DFT results

When the reaction Si3H8* → SiH3SiHSiH3* + H* on Ni/Si-terminated NiSi(111) precovered with 1.7 CH2CHCH2 per nm² (1.16 nm² cell) is calculated with harmonic transition-state theory on RPBE//rev-vdW-DF2 (remark: getting through the layer probably has a higher barrier), the common logarithm of the rate constant of the back reaction in s⁻¹ per site, at 300 °C and unit coverages is -0.3 and the log10 of the reactive uptake coefficient at 300 °C, excluding site blocking by the layer is -10.3.

We ran harmonic transition-state theory on r2SCAN+rVV10//rev-vdW-DF2 on the decomposition of HCOOH* to HCOO* + H* on the (10-15) surface of ruthenium precovered with ethylbenzene at 1.8 molecules per square nanometer (1.69 nm² cell, PhEt: ethylbenzene) (remark: the same calculation in rev-vdW-DF2 missed its lab check on clean surfaces' barriers) and found that its common logarithm of the rate constant of the back reaction in s⁻¹ per site, at 300 °C and unit coverages is -5.8.